Computed values

DFT-PBE gives LuZrPt3Au [Cm] a density of 15.55 g/cm³, a mean distance to the nearest neighbour of 2.833 Å, a lattice constant a of 9.523 Å, a lattice constant b of 3.548 Å, a lattice constant c of 7.138 Å and a β of the conventional cell of 111.8 °. SevenNet-0 (machine-learned potential) gives a neutral vanadium-on-Ir antisite defect (site 1 of 2) in VIr$_{3}$ [I4/mmm] (Ir-rich case, periodic cell with 32 atoms) a formation energy of 1.18 eV. WC predicts that a (010) slab of TiSi (titanium monosilicide) [Cmmm] (d$_{slab}$ = 6.2 Å) (remark: doubtful: it includes the strain energy of another functional's geometry) has a surface energy of 1.30 J/m2. DFT-PBE gives Li4NI [R-3m] a bulk modulus of 34 GPa. DFT (r2SCAN) gives rutile titanium dioxide (001) [P4$_{2}$/mnm] (d$_{slab}$ = 11.7 Å) an electron affinity of 3.70 eV. Experiment gives TiO2 (rutile, P42/mnm) an electron affinity of 4 eV (single crystal, vacuum-reduced n-type, derived using Au work function 4.9 eV, Au Schottky barrier height). DFT-PBEsol predicts that the neutral Se self-interstitial (Se$_\text{i}$) in ordered Sb$_{2}$Se$_{0.5}$Te$_{2.5}$ [P-1] (supercell size: 30 atoms) has a computed gap between filled and empty levels of 0.000 eV. HSE06@PBE gives a sheet of SnGeSe2 [P21/m] (2 layers) an electron affinity of 3.85 eV. PBE+D3(BJ) predicts that a sheet of W2S3Se [P21/m] (2 layers) has a cleavage energy of 0.57 J/m2. DFT-PBEsol predicts that AlFeCoNi [I4/mmm] has a formation energy of -0.32 eV/atom. DFT (r2SCAN) predicts that a Ti substitutional on Zr (TiZr) in ZrTa$_{2}$C$_{3}$ [P-3m1] (sublattice concentration 1/4) has a density of states within about 0.4 eV of the Fermi level of 0.295 states/eV per atom. DFT-PBEsol predicts that Sc$_{3}$In$_{5}$BAl$_{3}$N$_{12}$ [P31m] has a hole mass (harmonic mean over directions) of 0.770 m_e, a shear modulus (Hill average) of 62.37 GPa, a Young's modulus (Hill average) of 165.6 GPa, an elastic constant C11 of 259.8 GPa, an elastic constant C12 of 117.2 GPa and an elastic constant C13 of 108.2 GPa. r2SCAN+rVV10 gives MoReSe4 [Cm] a density of states within about 0.2 eV of the Fermi level of 0.396 states/eV per atom. r2SCAN+rVV10 gives Cu$_{2}$As (100) [P4/nmm] (d$_{slab}$ = 3.7 Å) (remark: doubtful: it includes the strain energy of another functional's geometry) a surface energy of 0.98 J/m2. DFT (r2SCAN) predicts that a (110) film of LaAu$_{2}$ (approx. thickness 8 Å, Zn instead of the outermost Au) has a density of states within about 0.2 eV of the Fermi level of 0.712 states/eV per atom. DFT-PBE gives a (110) slab of NbC (niobium carbide) [F-43m] (d$_{slab}$ = 13.7 Å) a mean distance to the nearest neighbour of 2.060 Å, a distance between the film's outermost nuclei of 12.01 Å and a shortest distance between two atoms of 2.021 Å. RPBE predicts that rock-salt tin selenide (001) [Fm-3m] (d$_{slab}$ = 9.0 Å) has a surface energy of 0.20 J/m2. HSE06@PBE predicts that the (001) surface of Ge2Si3 [C2/m] (5.3 Å film, hydrogen-capped) has a computed band gap of 2.94 eV. PBE+D3(BJ) gives zinc-blende cadmium selenide (110) (d$_{slab}$ = 8.8 Å) (remark: doubtful: it includes the strain energy of another functional's geometry) a surface energy of 0.43 J/m2. DFT (LDA) gives SnGe$_{7}$Se$_{5}$TeS$_{2}$ [Pm] a hole mass (harmonic mean over directions) of 0.447 m_e. PET-OMat-S+D3(BJ) (machine-learned potential) predicts that a sheet of ordered BiBr$_{0.5}$I$_{2.5}$ [Cm] (1 ML) has a formation energy of -0.75 eV/atom. DFT-PBEsol gives BaSrZnTeO$_{6}$ [F-43m] a density of 6.602 g/cm³, a mean distance to the nearest neighbour of 2.127 Å, a lattice constant a of 8.026 Å, a mean distance from Ba to its 12 nearest neighbours of 2.839 Å and a mean distance from Sr to its 12 nearest neighbours of 2.839 Å. DFT (LDA) predicts that Al$_{2}$CoCu (110) [P4/mmm] (d$_{slab}$ = 4.0 Å) (remark: doubtful: it includes the strain energy of another functional's geometry) has a surface energy of 1.99 J/m2. DFT-PBE gives the (11-20) surface of MgS2 [R-3m] (10.0 Å film) an electron affinity of 4.01 eV. DFT-PBE predicts that the (11-20) surface of RhCo [R-3m] (5.3 Å film) has a work function of 4.48 eV.